DFT results

HSE06 hybrid DFT predicts that Ca2V3O8 [C2/m] (+1.5% biaxial strain in the (001) plane) has a V/N of 12.2 A^3/atom.
DFT (PBEsol) predicts that Ba2La2O5 [P2_1/c] (-0.75% (001) biaxial strain) has a V/N of 17.5 A^3/atom.
DFT (PBEsol) gives GaIn6Sb7 [R3] a V/N of 33.7 A^3/atom.
DFT (PBEsol) predicts that IrRu5 [Cmmm] (-1% biaxial strain in the (001) plane) has a V/N of 13.3 A^3/atom.
r²SCAN+D4 gives Ag7Zn3 [C2/m] (-3% (001) biaxial strain) a V/N of 15.8 A^3/atom.
DFT (PBEsol) gives AgAu4Sn [F-43m] a V/N of 19.2 A^3/atom.
HSE06 hybrid DFT gives double perovskite La2LiNbO6 a V/N of 12.9 A^3/atom.
DFT (PBEsol) gives InMg2O6Sb [R3] (-2% strain applied along the [0001] axis) a V/N of 11.2 A^3/atom.